Ba4F4Na4SSe3 [No. 107] / DFT (r2SCAN) / energy of mixing from BaNaSeF and BaNaSF in the P4/nmm structure 2.197 meV/atom